Simulation summary

Calculations on monoclinic scandium aluminate in Cm with PBE yield a mean first-shell distance at the Sc site of 2.110 Å.